Simulation summary

crystal; symmetry; system; functional; remark; result
MgHg2SSe2; P3m1; -; DFT-r2SCAN; -; volume 21.9 Å³/atom
tetragonal ClO3ScSr2; P4/nmm; under uniaxial strain of +1.5% in the [110] direction; MS1; -; calculated smallest direct gap 4.837 eV
orthorhombic AlIr2Mg2; Immm; -; DFT-PBEsol; -; resistivity at 300 K 12.5 μΩ cm
tetragonal HgNi2Sc3; P4/mmm; -; DFT-PBEsol; -; "density 7.352 g/cm³; mean distance to the nearest neighbour 2.758 Å; lattice constant a 3.154 Å; lattice constant c 10.28 Å; mean distance from the Hg site to its 14 nearest neighbours 3.139 Å"
orthorhombic Cs2Cu2SSe; Amm2; -; DFT-r2SCAN; doubtful; hole mass (harmonic mean over directions) 0.595 m_e
tetragonal SrZn4; I4/mmm; -; DFT-HSE06; without LO-TO splitting; highest zone-center phonon 208 cm-1
trigonal LaO6PtSb; P312; (0001) in-plane biaxial strain of -1.6%; MACE-MPA-0 (machine-learned potential); -; volume 14.1 Å³/atom
hexagonal nickel monoboride; P6_3/mmc; -; HISS; without LO-TO splitting; highest zone-center phonon 1193 cm-1
tetragonal As4MgSn2Zn; I-4; -; evGW0@r2SCAN; -; calculated smallest direct gap 1.042 eV
tetragonal Ag2BInSe4; I-4; -; revTPSS; doubtful: it includes the strain energy of another functional's geometry; formation energy -0.16 eV/atom
rhombohedral AgBrO2Sr2; R-3m; -; DFT-HSE06; -; calculated smallest direct gap 4.373 eV
cubic CuLaPdY; F-43m; -; DFT-HSE06; -; "elastic constant C44 16.58 GPa; Poisson's ratio (Hill average) 0.362; longitudinal speed of sound in a polycrystal 3.706 km/s; transverse speed of sound in a polycrystal 1.726 km/s; elastic Debye temperature 202.6 K"